DFT results

Within r2SCAN, Au5Pt [C2/m] is found to have a d_min(Pt–first shell) of 2.840 angstrom and a longest center-to-vertex distance in the Pt coordination polyhedron of 2.963 angstrom. lithium platinate (Li2PtO3) [C2/m] was studied in r2SCAN, where its d_min(Pt–first shell) equals 2.026 angstrom and its longest center-to-vertex distance in the Pt coordination polyhedron equals 2.035 angstrom. Within r2SCAN, Pt3Co [C2/m] is found to have a d_min(Pt–first shell) of 2.687 angstrom and a longest center-to-vertex distance in the Pt coordination polyhedron of 2.774 angstrom.